Computed values

[rev-vdW-DF2] AgSCO3F3 (space group R-3): harmonic average of the effective mass of holes over crystal directions = 2.557 m_e
[PBEsol+U+D3(BJ)] Li5CuO4 (space group C2/m) (remark: doubtful): harmonic average of the effective mass of holes over crystal directions = 3.111 m_e
[AM05] SnZrHf2O8 (space group P-42m, no. 111) (remark: doubtful): harmonic average of the effective mass of holes over crystal directions = 1.750 m_e
[HISS] Sr2SiO4 (space group Fddd, no. 70) (remark: doubtful): harmonic average of the effective mass of holes over crystal directions = 2.073 m_e
[mTASK] BiInCs2I6 (space group R3, no. 146): harmonic average of the effective mass of holes over crystal directions = 0.083 m_e
[r²SCAN] In2ScYN4 (space group P2_1/m, no. 11) (remark: doubtful): harmonic average of the effective mass of holes over crystal directions = 0.538 m_e
[EV93] SnO (space group Pca21), sheet, 2 layers: harmonic average of the effective mass of holes over crystal directions = 2.343 m_e
[r²SCAN] Ta2PbSrO7 (space group C2, no. 5): harmonic average of the effective mass of holes over crystal directions = 0.777 m_e, alloy formation enthalpy from the C2/m parent compounds Sr2Ta2O7 and Pb2Ta2O7 = -2.631 meV/atom
[GGA-PBEsol] ZnMgSe2 (space group I-42d, no. 122): harmonic average of the effective mass of holes over crystal directions = 0.351 m_e, Hill shear modulus = 20.06 GPa, Young's modulus (Voigt–Reuss–Hill average) = 53.77 GPa, elastic stiffness coefficient c11 = 73.13 GPa, elastic stiffness coefficient c12 = 47.64 GPa
[r²SCAN] Sn2Sr3BaTe6 (space group P1, no. 1): harmonic average of the effective mass of holes over crystal directions = 0.705 m_e, alloy formation enthalpy from the C2/c parent compounds Ba2SnTe3 and Sr2SnTe3 = 4.806 meV/atom
[rVV10] Zr2TiS4Se2 (space group Cm), sheet, 1 layer: harmonic average of the effective mass of holes over crystal directions = 0.285 m_e
[HSE12s] TiV7O16 (space group P1) (remark: doubtful): harmonic average of the effective mass of holes over crystal directions = 3.130 m_e
[r²SCAN] thortveitite-type Co2As2O7 (remark: doubtful): harmonic average of the effective mass of holes over crystal directions = 4.713 m_e
[HSE] MgCd2CuO4 (space group Cmmm) (remark: doubtful): harmonic average of the effective mass of holes over crystal directions = 0.737 m_e
[TASK] SiGeS4 (space group I4_1/a, no. 88): harmonic average of the effective mass of holes over crystal directions = 0.958 m_e
[mTASK] Ba2NaO6At (space group Fm-3m, no. 225) (remark: doubtful): harmonic average of the effective mass of holes over crystal directions = 1.764 m_e
[r2SCAN+D3(BJ)] AgHS (space group Aem2, no. 39), 2D sheet, 2-layer: harmonic average of the effective mass of holes over crystal directions = 0.425 m_e
[GGA-PBEsol] Ga2CuS3Br (space group P1, no. 1) (remark: doubtful: it relaxed to a cell whose proportions differ from the given one's by over 8%): harmonic average of the effective mass of holes over crystal directions = 0.909 m_e
[GGA-PBEsol] BiCa2F (space group P4/nmm, no. 129): harmonic average of the effective mass of holes over crystal directions = 0.310 m_e, Hill shear modulus = 26.77 GPa, Young's modulus (Voigt–Reuss–Hill average) = 67.52 GPa, elastic stiffness coefficient c11 = 80.28 GPa, elastic stiffness coefficient c12 = 35.11 GPa
[GGA-PBEsol] InAl2YN4 (space group P2/m, no. 10): harmonic average of the effective mass of holes over crystal directions = 0.560 m_e, Hill shear modulus = 123.8 GPa, Young's modulus (Voigt–Reuss–Hill average) = 309.1 GPa, highest phonon frequency at q = 0 for the cell used in the calculation = 641.9 cm⁻¹, ν_VRH = 0.248, polycrystalline longitudinal sound velocity = 7.841 km/s
[HSE] Ga4Se3STe2 (space group Cm, no. 8): harmonic average of the effective mass of holes over crystal directions = 0.522 m_e, alloy formation enthalpy from the I41md parent compounds Ga2Se2Te and Ga2S2Te = 0.410 meV/atom
[TM] CuI2Br (space group P2_1/m, no. 11): harmonic average of the effective mass of holes over crystal directions = 1.337 m_e
[vdW-DF-C09] Li2Rb3CsSb2 (space group Pm, no. 6) (remark: doubtful): harmonic average of the effective mass of holes over crystal directions = 2.117 m_e
[GGA-PBEsol] ZnTlCl3 (space group C2/m, no. 12): harmonic average of the effective mass of holes over crystal directions = 1.078 m_e, Hill shear modulus = 5.90 GPa, Young's modulus (Voigt–Reuss–Hill average) = 15.53 GPa, ν_VRH = 0.315, polycrystalline longitudinal sound velocity = 2.182 km/s
[r2SCAN+D3(BJ)-ATM] Na2ZrCl6 (space group R-3), sheet, 2 layers: harmonic average of the effective mass of holes over crystal directions = 5.127 m_e
[r²SCAN] Sr3Al3Si2NbO14 (space group P321) (remark: doubtful): harmonic average of the effective mass of holes over crystal directions = 2.841 m_e
[GGA-PBEsol] In4ScYN6 (space group C2/m, no. 12): harmonic average of the effective mass of holes over crystal directions = 0.448 m_e, Hill shear modulus = 100.1 GPa, Young's modulus (Voigt–Reuss–Hill average) = 253.4 GPa, highest phonon frequency at q = 0 for the cell used in the calculation = 572.5 cm⁻¹, alloy formation enthalpy from the Immm parent compounds ScIn2N3 and YIn2N3 = 2.423 meV/atom, ν_VRH = 0.265
[GGA-PBEsol] BeMgSe2 (space group I-42d, no. 122): harmonic average of the effective mass of holes over crystal directions = 0.471 m_e, Hill shear modulus = 26.92 GPa, Young's modulus (Voigt–Reuss–Hill average) = 70.50 GPa, elastic stiffness coefficient c11 = 93.83 GPa, elastic stiffness coefficient c12 = 48.43 GPa
[r2SCAN+SOC] RbCsH2Cl4 (space group I422, no. 97) (remark: doubtful): harmonic average of the effective mass of holes over crystal directions = 1.650 m_e
[HSE] Al2GaPSb2 (space group Imm2, no. 44): harmonic average of the effective mass of holes over crystal directions = 0.200 m_e, Hill shear modulus = 38.25 GPa, Young's modulus (Voigt–Reuss–Hill average) = 95.62 GPa, ν_VRH = 0.250, polycrystalline longitudinal sound velocity = 5.203 km/s, S-wave velocity of the polycrystalline material = 3.005 km/s
[SOGGA] NaK3Cs2I6 (space group Cm, no. 8): harmonic average of the effective mass of holes over crystal directions = 1.247 m_e
[r²SCAN] MgCs4P2 (space group R-3m, no. 166): harmonic average of the effective mass of holes over crystal directions = 1.687 m_e, Hill shear modulus = 5.03 GPa, Young's modulus (Voigt–Reuss–Hill average) = 13.36 GPa, elastic stiffness coefficient c11 = 21.67 GPa, elastic stiffness coefficient c12 = 9.06 GPa, elastic stiffness coefficient c13 = 6.49 GPa